{"formula": "La4H3F9", "sg": "Cm", "xc": "DFT-HSE06", "average bond length from F to its 9 closest atoms [Å]": 2.619, "average bond length from H to its 9 closest atoms [Å]": 2.572}